Calculated properties

We ran rev-vdW-DF2 on orthorhombic perovskite CaZrO3 and found that its cell parameter a is 5.776 Å, its b-axis length is 8.015 Å and its c-axis lattice parameter is 5.576 Å. Experimentally, it has a = 4.02 Å (perovskite, on the paper's own axes).